Simulation summary

[r2SCAN] chalcopyrite MgSiAs2 in I-42d, Sb substituting for Mg, 1 in 16: unit-cell parameter a = 5.973 angstrom, lattice parameter c = 10.56 angstrom, mean distance between the dopant and its 4 nearest neighbours = 2.796 angstrom, lattice volume change on a per-atom basis = 0.726 %
[r2SCAN] BeCu2SnS4 in I-42m, Cl at the S position, substituted fraction x = 1/16: unit-cell parameter a = 5.293 angstrom, lattice parameter c = 10.66 angstrom, mean distance between the dopant and its 4 nearest neighbours = 2.603 angstrom, lattice volume change on a per-atom basis = 1.930 %
[r2SCAN] Sr3Cu9Al2 in C2/m, Ni substituting for Cu (4-fold site), 1 in 18: unit-cell parameter a = 10.78 angstrom, cell length b = 12.61 angstrom, lattice parameter c = 4.109 angstrom, mean distance between the dopant and its 4 nearest neighbours = 2.523 angstrom, lattice volume change on a per-atom basis = -1.200 %
[PBEsol] rutile TiO2 in P42/mnm, Ce substituting for Ti, 1 in 8: unit-cell parameter a = 4.703 angstrom, lattice parameter c = 3.026 angstrom, mean distance between the dopant and its 6 nearest neighbours = 2.199 angstrom, lattice volume change on a per-atom basis = 7.894 %
[PBEsol] Hg3STe2 in I-4m2: unit-cell parameter a = 4.462 angstrom, lattice parameter c = 18.96 angstrom
[r2SCAN] Sc4PdNi3 in R-3m, Au substituting for Pd, 1 in 4: unit-cell parameter a = 4.516 angstrom, lattice parameter c = 22.15 angstrom, mean distance between the dopant and its 14 nearest neighbours = 2.992 angstrom, lattice volume change on a per-atom basis = 0.638 %
[r2SCAN] ordered Cd0.5Zn0.5Te in P1, Mg at the Zn position (site 3 of 4), substituted fraction x = 1/8: unit-cell parameter a = 4.475 angstrom, cell length b = 8.653 angstrom, lattice parameter c = 13.96 angstrom, mean distance between the dopant and its 4 nearest neighbours = 2.783 angstrom, lattice volume change on a per-atom basis = 1.094 %
[r2SCAN] Sr2CaPt7Si2 in C2/m, K at the Sr position, substituted fraction x = 1/6: unit-cell parameter a = 9.722 angstrom, cell length b = 5.612 angstrom, lattice parameter c = 8.854 angstrom, mean distance between the dopant and its 16 nearest neighbours = 3.362 angstrom, lattice volume change on a per-atom basis = 0.118 %